Computed values

HSE gives the (110) surface of BaSrMgIn (F-43m) (5.8 Å film) (remark: doubtful: it includes the strain energy of another functional's geometry) an E_surf of 0.44 J m-2.

r²SCAN gives the (100) surface of InAl4P2As3 (Imm2) (8.0 Å film) an E_surf of 0.83 J m-2.

GGA-PBEsol predicts that a (110)-oriented surface of Rh3Cu4 intermetallic (No. 139) (5.7 Å film) has an E_surf of 2.34 J m-2.

HSE predicts that a (11-20)-oriented surface of yttrium nitride (Y3N2) (No. 166) (5.2 Å film) (remark: doubtful: it includes the strain energy of another functional's geometry) has an E_surf of 1.49 J m-2.

HSE predicts that the (001) surface of AuBiTe (P213) (6.9 Å film) (remark: doubtful: it includes the strain energy of another functional's geometry) has an E_surf of 0.18 J m-2.

r²SCAN+D3(BJ) gives the (10-10) surface of LaRhIn (P-62m) (13.1 Å film) an E_surf of 1.32 J m-2.

PBEsol+D3 gives a (11-20)-oriented surface of cesium zinc arsenide (CsZnAs) (No. 187) (6.3 Å film) (remark: doubtful: it includes the strain energy of another functional's geometry) an E_surf of 0.56 J m-2.

PET-OMat-S (machine-learned potential) gives a (001)-oriented surface of niobium oxide (Nb4O5) (No. 137) (4.8 Å film) an E_surf of 1.67 J m-2.

AM05 predicts that a (10-10)-oriented surface of YRh2Sn intermetallic (No. 194) (3.8 Å film) (remark: doubtful: it includes the strain energy of another functional's geometry) has an E_surf of 1.84 J m-2.

DFT-LDA gives a (001)-oriented surface of ScPdGa intermetallic (No. 62) (7.5 Å film) (remark: doubtful: it includes the strain energy of another functional's geometry) an E_surf of 2.09 J m-2.

HISS predicts that the (100) surface of TbRu2P2 (I4/mmm) (4.0 Å film) (remark: doubtful: it includes the strain energy of another functional's geometry) has an E_surf of 2.18 J m-2.

HISS gives a (010)-oriented surface of GeSi3C3Sn (No. 38) (6.9 Å film) (remark: doubtful: it includes the strain energy of another functional's geometry) an E_surf of 1.86 J m-2.

HSE predicts that a (010)-oriented surface of AcHO2 (No. 11) (12.2 Å film) has an E_surf of 0.69 J m-2.

r²SCAN+rVV10 predicts that a (11-20)-oriented surface of RhSrO6I (No. 149) (10.4 Å film) has an E_surf of 1.33 J m-2.

PET-OMAD-S (machine-learned potential) predicts that a (110)-oriented surface of Y5PdIn4 intermetallic (No. 123) (7.4 Å film) has an E_surf of 0.92 J m-2.

PET-OMat-S (machine-learned potential) gives a (001)-oriented surface of Pd5Ag2 intermetallic (No. 15) (3.6 Å film) an E_surf of 1.35 J m-2.

PET-OMAD-S (machine-learned potential) gives a (110)-oriented surface of Pd2In intermetallic (No. 12) (7.4 Å film) an E_surf of 1.50 J m-2.

MACE-MPA-0 (machine-learned potential) gives a (100)-oriented surface of yttrium aluminum oxide (Y4Al2O) (No. 139) (6.8 Å film) an E_surf of 0.94 J m-2.

DFT-LDA gives a (010)-oriented surface of ordered Zr0.4Ti0.6N (No. 71) (4.4 Å film) (remark: doubtful: it includes the strain energy of another functional's geometry) an E_surf of 1.80 J m-2.

vdW-DF gives a (100)-oriented surface of InBa2O3Cl (No. 129) (6.3 Å film) (remark: doubtful: it includes the strain energy of another functional's geometry) an E_surf of 0.81 J m-2.

GGA-PBEsol gives the (001) surface of RhNi5Cu6 (P2/m) (12.3 Å film) an E_surf of 1.99 J m-2.

HSE gives a (11-20)-oriented surface of HfTa2Nb2 intermetallic (No. 166) (11.7 Å film) (remark: doubtful: it includes the strain energy of another functional's geometry) an E_surf of 2.26 J m-2.

HSE12s gives a (10-10)-oriented surface of Y6PdBi2 intermetallic (No. 189) (7.2 Å film) (remark: doubtful: it includes the strain energy of another functional's geometry) an E_surf of 0.83 J m-2.

r²SCAN+rVV10+SOC predicts that the (10-10) surface of Ti3MoAl2 (P-3m1) (11.6 Å film) (remark: doubtful: it includes the strain energy of another functional's geometry) has an E_surf of 2.63 J m-2.

r²SCAN+D3(BJ) predicts that a (11-20)-oriented surface of lutetium oxyselenide (No. 194) (7.4 Å film) has an E_surf of 1.35 J m-2.

EAM (force field) predicts that the (100) surface of Mg4AgCu (I422) (6.5 Å film) has an E_surf of 0.57 J m-2.

DFT-LDA gives a (10-10)-oriented surface of UPtIn intermetallic (No. 189) (12.6 Å film) (remark: doubtful: it includes the strain energy of another functional's geometry) an E_surf of 1.74 J m-2.

r²SCAN gives a (110)-oriented surface of Ta4Rh5In intermetallic (No. 123) (8.1 Å film) an E_surf of 2.43 J m-2.

r²SCAN predicts that a (110)-oriented surface of GeSiC (No. 109) (3.6 Å film) has an E_surf of 1.41 J m-2.

optB86b-vdW predicts that a (0001)-oriented surface of hcp calcium metal (No. 194) (9.6 Å film) (remark: doubtful: it includes the strain energy of another functional's geometry) has an E_surf of 0.54 J m-2.

MACE-MPA-0 (machine-learned potential) predicts that the (11-20) surface of CrMoCN (P3m1) (4.2 Å film) has an E_surf of 2.23 J m-2.

DFT-LDA gives a (001)-oriented surface of ordered RuGe0.5Si0.5 (No. 4) (9.5 Å film) (remark: doubtful: it includes the strain energy of another functional's geometry) an E_surf of 2.60 J m-2.